Formula & Symmetry & Case & Method & Result \\
\hline
Ag$_{3}$CaB & P$\bar{6}$m2 & - & r²SCAN+SOC & density of states within about 0.2 eV of the Fermi level 0.371 states/eV per atom \\
W$_{3}$Ta & Immm & (001) biaxial strain, ε = +2% & r²SCAN & density of states within about 0.2 eV of the Fermi level 0.355 states/eV per atom; mean Fermi velocity 7.694 10⁵ m/s; energy relative to the unstrained cell 18.38 meV/atom; mean in-plane stress, positive in tension 8.666 GPa \\
GaZn$_{2}$Nb & P4/mmm & under uniaxial strain of -1.5% in the [100] direction & LDA & density of states within about 0.2 eV of the Fermi level 0.218 states/eV per atom; mean Fermi velocity 7.323 10⁵ m/s \\
GaAl$_{2}$In$_{2}$N$_{4}$As & Imm2 & - & GGA-PBEsol & density of states within about 0.2 eV of the Fermi level 0.054 states/eV per atom; shear modulus (Hill average) 62.52 GPa; Young's modulus (Hill average) 162.1 GPa; Poisson's ratio (Hill average) 0.296; Vickers hardness (empirical estimate) 9.440 GPa; longitudinal speed of sound in a polycrystal 6.176 km/s \\
ZrTe$_{4}$ & P4/mcc & in the unit cell of TiTe$_{4}$ & GGA-PBEsol & density of states within about 0.2 eV of the Fermi level 0.277 states/eV per atom \\
LaZnSi & P-6m2 & +1% biaxial strain in the (0001) plane & GGA-PBEsol & density of states within about 0.2 eV of the Fermi level 0.868 states/eV per atom; mean Fermi velocity 2.855 10⁵ m/s; energy relative to the unstrained cell 2.470 meV/atom; mean in-plane stress, positive in tension 1.830 GPa \\
Mo3S2Se4 & P-3m1 & - & rVV10 & density of states within about 0.2 eV of the Fermi level 0.449 states/eV per atom \\
BaPdZnIn & R3m & - & LDA & density of states within about 0.2 eV of the Fermi level 0.570 states/eV per atom; mean Fermi velocity 4.637 10⁵ m/s \\